First-principles data

At the optB88-vdW//rev-vdW-DF2 level, the decomposition of surface-bound COOH to surface-bound CO2 and hydrogen adatom on Rh(111) (remark: the same calculation in rev-vdW-DF2 missed its lab check) shows an ETS − EIS, with the adsorbed reactant as initial state of 0.98 eV. According to RPBE//rev-vdW-DF2, the decomposition of surface-bound CH2CCHC(CH2)OH to surface-bound CH2CCHC(CH2)O and hydrogen adatom on Mo(111) has an ETS − EIS, with the adsorbed reactant as initial state of 0.19 eV and a transition-state energy relative to the gas-phase reactant of -2.02 eV. At the r2SCAN+rVV10//rev-vdW-DF2 level, the decomposition of surface-bound CH3CHCHCH2 to surface-bound CH2CHCHCH2 and hydrogen adatom on Ru(0001) (remark: the same calculation in rev-vdW-DF2 missed its lab check) shows an ETS − EIS, with the adsorbed reactant as initial state of 0.21 eV. At the optB88-vdW//rev-vdW-DF2 level, the reaction Hhfac* → hfac* + H* on Ir(211) (Hhfac: hexafluoroacetylacetone (enol), hfac: hexafluoroacetylacetonate) (remark: the same calculation in rev-vdW-DF2 missed its lab check) shows an ETS − EIS, with the adsorbed reactant as initial state of 0.83 eV and a transition-state energy relative to the gas-phase reactant of -1.62 eV. At the RPBE//rev-vdW-DF2 level, the reaction SiHOH* → OH* + SiH* on Mo/Si-terminated tetragonal MoSi2(110) shows an ETS − EIS, with the adsorbed reactant as initial state of 1.06 eV. At the optB88-vdW//rev-vdW-DF2 level, the reaction WI* → W* + I* on Si-terminated tetragonal WSi2(112) (remark: the same calculation in rev-vdW-DF2 missed its lab check) shows an ETS − EIS, with the adsorbed reactant as initial state of 1.53 eV. At the rev-vdW-DF2 level, the reaction SiCl3OCH(CH3)2* → CH3CH(CH3)O* + SiCl3* on Si-terminated C54-TiSi2(111) (remark: this method missed its lab check; only an estimate, as no saddle converged) shows an ETS − EIS, with the adsorbed reactant as initial state of 1.19 eV and a transition-state energy relative to the gas-phase reactant of 0.61 eV. At the rev-vdW-DF2 level, the reaction CH3CHCH2N(CH3)CH3* → CH3N(CH3)CH2CHCH2* + H* on Ni/Si-terminated NiSi(111) (remark: this method missed its lab check) shows an ETS − EIS, with the adsorbed reactant as initial state of 1.69 eV.